First-principles data

Q: What does DFT (PBEsol) give for O₂SeY₂ [#164]?
A: The hole mass (harmonic mean over directions) is 0.617 m_e.

Task: estimate the PBEsol+D3(BJ) result for Mg3CdZn4O8 [Pm].
Answer: hole mass (harmonic mean over directions) 0.675 m_e

Q: What does DFT (r2SCAN) give for BN [#194] (biaxial ε∥ = +2.4%, (0001) plane) (remark: doubtful)?
A: The hole mass (harmonic mean over directions) is 1.299 m_e.

Q: What does DFT (r2SCAN) give for TiGeN2O [Cm] (+3% shear strain between [001] and [010])?
A: The hole mass (harmonic mean over directions) is 1.373 m_e, the energy relative to the unstrained cell is 1.100 meV/atom and the shear stress is 0.827 GPa.

Q: What does revPBE give for AlGa₂InO₆ [#8] (remark: doubtful)?
A: The hole mass (harmonic mean over directions) is 4.400 m_e.

Task: estimate the DFT (PBE) result for Al₄GaInN₆ [#156] (biaxial ε∥ = +0.75%, (0001) plane).
Answer: hole mass (harmonic mean over directions) 0.780 m_e

Task: estimate the rev-vdW-DF2 result for ordered Mo₀.₅W₀.₅S₂ [#187] ((0001)-plane biaxial strain: +1.6%, cell clamped out of plane).
Answer: hole mass (harmonic mean over directions) 0.689 m_e, energy relative to the unstrained cell 7.589 meV/atom and mean in-plane stress, positive in tension 4.327 GPa

Task: estimate the DFT (PBEsol) result for SD-Li₂NO₂P (remark: doubtful).
Answer: hole mass (harmonic mean over directions) 4.850 m_e

Task: estimate the DFT (r2SCAN) result for cubic Cl₆K₂Te [#225] (at a pressure of 2 GPa).
Answer: hole mass (harmonic mean over directions) 1.582 m_e

Q: What does DFT (LDA) give for ordered Sn₀.₂Si₀.₈C [#119] (biaxial ε∥ = -1.5%, (100) plane) (remark: doubtful)?
A: The hole mass (harmonic mean over directions) is 0.556 m_e.

Task: estimate the GLLB-SC result for ordered Sr₀.₅Ca₀.₅O [#187].
Answer: hole mass (harmonic mean over directions) 1.054 m_e

Task: estimate the DFT (PBEsol) result for AgCl₂In [#166].
Answer: hole mass (harmonic mean over directions) 0.531 m_e

Task: estimate the r2SCAN+rVV10 result for Mo4Se3S5 [Cm] (-3.6% biaxial strain in the (100) plane, other dimensions held).
Answer: hole mass (harmonic mean over directions) 1.004 m_e

Task: estimate the SCAN result for Al₂GaIn₄P₇ [#160] (at a pressure of 2 GPa).
Answer: hole mass (harmonic mean over directions) 0.274 m_e

Task: estimate the DFT (LDA) result for O₆Pb₂SnTi [#123].
Answer: hole mass (harmonic mean over directions) 0.451 m_e

Task: estimate the DFT (r2SCAN) result for ordered AlP₀.₅As₀.₅ [#160].
Answer: hole mass (harmonic mean over directions) 0.308 m_e